First-principles data

Formula  Symmetry  System  Theory  Remark  Result
isolated TiO$_{2}$(100) slab of 7 cation layers cleaved from bulk anatase (I41/amd)  -  bare  r²SCAN+rVV10  not checked against measurements  γ$_{surf}$ (mean of both faces) 1.0 J m⁻²; magnitude of the vacuum-level offset between the two faces 0.00 eV
unsupported (110) slab of rutile GeO$_{2}$ (space group P42/mnm) containing 4 cation layers  -  2×1 cell, with 1 NH3 taken up on each face per 36 Å² cell  LDA on r²SCAN+rVV10 geometries  not checked against measurements  γ$_{surf}$ (mean of both faces, relative to the crystal and free NH3 at 0 K) 0.4 J m⁻²; energy relative to bulk rutile (P42/mnm) and isolated NH$_{3}$ at 0 K 114.0 meV per cation; mean NH$_{3}$ uptake energy per molecule, relative to the adsorbate-free film (negative if downhill) -1.941 eV
free-standing (112) slab of tetragonal (P42/nmc) Hf$_{0.5}$Zr$_{0.5}$O$_{2}$ with 8 cation layers  -  indexed on a 3.6 × 3.6 × 5.2 Å cell, Hf and Zr in alternate planes, with 3 H2O taken up on each face per 37 Å² cell  PBEsol on r²SCAN+rVV10 geometries  the same calculation in r2SCAN+rVV10 missed its lab check; it may have no barrier to the lower form; only metastable  γ$_{surf}$ (mean of both faces, relative to the crystal and free H2O at 0 K) -0.3 J m⁻²
a free-standing (-111) film of 6 cation layers cut from monoclinic (P21/c) HfO2  -  2×1 cell, bare  PBEsol on r²SCAN+rVV10 geometries  not checked against measurements  γ$_{surf}$ (mean of both faces) 1.2 J m⁻²; E − E(bulk monoclinic P21/c) 266.9 meV per cation; magnitude of the vacuum-level offset between the two faces 0.00 eV
Si$_{2}$Zr  #63  (111) surface plane, outer planes as cut: Si/Zr/Zr/Si at depths of 0.0/0.1/0.9/1.0 Å, axes: 3.7 × 14.8 × 3.7 Å  optB88-vdW//rev-vdW-DF2  not checked against measurements  γ$_{surf}$ (at mid-range chemical potentials) 1.8 J m⁻²
slab model of the orthorhombic Pca21 ZrO$_{2}$ (111) surface (free-standing, 5 cation layers)  -  polar axis c, at -1.5% biaxial strain, with 1 × (OH⁻ added on the positive face and H⁺ added on the negative face) per 44 Å² cell  LDA on r²SCAN+rVV10 geometries  not checked against measurements  γ$_{surf}$ (mean of both faces, relative to the equally strained crystal and free H2O at 0 K) 1.0 J m⁻²; energy relative to the bulk monoclinic (P21/c) phase without strain and free H2O at 0 K 314.5 meV per cation; energy of the corresponding bulk at the same strain with respect to unstrained monoclinic (P21/c) bulk 34.3 meV per cation; H$_{2}$O adsorption energy per pair of charges placed on the faces, relative to the clean slab (negative if exothermic) -2.730 eV
Si$_{2}$Ta  #181  (0001) surface plane  r²SCAN+rVV10//rev-vdW-DF2  not checked against measurements  γ$_{surf}$ 2.8 J m⁻²
a free-standing (11-20) film of 6 cation layers cut from α (corundum, R-3c) Ga2O3  -  indexed on a 5.0 × 5.0 × 13.4 Å cell, with 2 HF taken up on each face per 39 Å² cell  r²SCAN+rVV10  not checked against measurements  γ$_{surf}$ (mean of both faces, relative to the crystal and free HF at 0 K) 0.1 J m⁻²; energy relative to the bulk β (C2/m) phase and free HF at 0 K 21.3 meV per cation; energy of the crystal that it was cut from relative to the bulk β (C2/m) phase -1.3 meV per cation; mean HF uptake energy per molecule, relative to the adsorbate-free film (negative if downhill) -2.167 eV
Al$_{2}$Cu  #140  (110) surface plane, outer planes as cut: Al/Al2/Al/Cu2 at depths of 0.0/1.4/2.7/3.5 Å, axes: 6.0 × 6.0 × 4.9 Å  optB88-vdW//rev-vdW-DF2  not checked against measurements  γ$_{surf}$ (at mid-range chemical potentials) 1.2 J m⁻²
MoSi$_{2}$  -  (310) surface plane, C11b structure, unreconstructed, vicinal to (110)  LDA on rescaled PBEsol geometries  not checked against measurements  γ$_{surf}$ 2.9 J m⁻²
Al$_{3}$Zr  #139  (101) surface plane, outer planes as cut: Zr/Al/Zr/Al at depths of 0.0/0.5/0.9/1.4 Å, axes: 4.0 × 4.0 × 17.3 Å  rev-vdW-DF2  not checked against measurements  γ$_{surf}$ (at mid-range chemical potentials) 2.4 J m⁻²; γ$_{surf}$ (Al-poor limit) 2.1 J m⁻²; γ$_{surf}$ (Al-rich limit) 2.6 J m⁻²
a free-standing (10-10) film of 12 cation layers cut from α (corundum, R-3c) Al2O3  -  indexed on a 4.8 × 4.8 × 13.0 Å cell, with 2 NH3 taken up on each face per 62 Å² cell  r²SCAN+rVV10  not checked against measurements  γ$_{surf}$ (mean of both faces, relative to the crystal and free NH3 at 0 K) 1.6 J m⁻²; excess energy over the bulk corundum-type α phase (space group R$\bar{3}$c) and isolated NH$_{3}$ at 0 K 259.1 meV per cation; mean NH$_{3}$ uptake energy per molecule, relative to the adsorbate-free film (negative if downhill) -2.000 eV
Mo5Si3  I4/mcm  (101) surface, outer planes as cut: Mo/Mo/Si/Mo at depths of 0.0/0.7/1.1/1.3 Å, axes: 9.7 × 9.7 × 4.9 Å  rev-vdW-DF2  not checked against measurements  γ$_{surf}$ (at mid-range chemical potentials) 2.8 J m⁻²; γ$_{surf}$ (Si-poor limit) 2.8 J m⁻²; γ$_{surf}$ (Si-rich limit) 2.8 J m⁻²
free-standing (0001) film of 4 cation layers cut from layered hexagonal (P63/mmc) GaN  -  indexed on a 3.3 × 3.3 × 4.7 Å cell, bare  HSE06 on r²SCAN+rVV10 geometries  not checked against measurements  γ$_{surf}$ (mean of both faces) 0.3 J m⁻²; E$_{rel}$ (ref. bulk WZ, P63mc) 587.3 meV per cation; energy of the crystal that it was cut from relative to the bulk wurtzite (P63mc) phase 493.2 meV per cation; magnitude of the vacuum-level offset between the two faces 0.03 eV
SiTi  #62  (210) surface plane, outer planes as cut: Si2/Si2/Ti2/Ti2 at depths of 0.0/1.6/1.8/2.3 Å, axes: 6.5 × 3.6 × 5.0 Å  rev-vdW-DF2  not checked against measurements  γ$_{surf}$ (at mid-range chemical potentials) 2.2 J m⁻²; γ$_{surf}$ (Si-poor limit) 2.4 J m⁻²; γ$_{surf}$ (Si-rich limit) 2.1 J m⁻²
RuSi  #221  (210) surface plane, outer planes as cut: Si/Ru/Si/Ru at depths of 0.0/0.7/1.3/2.0 Å  RPBE//rev-vdW-DF2  not checked against measurements  γ$_{surf}$ (at mid-range chemical potentials) 1.9 J m⁻²
Mo3Si  Pm-3n  (210) surface, outer planes as cut: Mo/Si/Mo/Mo4Si at depths of 0.0/0.5/1.1/1.6 Å  RPBE//rev-vdW-DF2  not checked against measurements  γ$_{surf}$ (at mid-range chemical potentials) 2.5 J m⁻²
(100) slab in vacuum with 6 cation layers cleaved from bulk rock-salt AlN (space group Fm-3m)  -  bare  r²SCAN on r²SCAN+rVV10 geometries  not checked against measurements  γ$_{surf}$ (mean of both faces) 1.5 J m⁻²; E$_{rel}$ (ref. bulk WZ, P63mc) 591.3 meV per cation; energy of the crystal that it was cut from relative to the bulk wurtzite (P63mc) phase 331.0 meV per cation; magnitude of the vacuum-level offset between the two faces 0.01 eV